crystal & space group & system & method & Fermi surface complexity factor at an electron concentration of 10¹⁹ cm⁻³ and 900 K & thermoelectric power factor (PF) anisotropy ratio, best/worst axis, with electron doping optimized for the best axis (T = 900 K) & N$_v$*K* for 10¹⁹ holes/cm³ at T = 900 K & p-type power factor anisotropy at 900 K (best-axis peak over worst-axis value at the same doping) \\
\hline
Bi$_3$W$_2$SbO$_{12}$ & P1, no. 1 & temperature: 900, doping: 19 & DFT-r2SCAN & 1.0 & 111.1 & 0.1 & 8.0 \\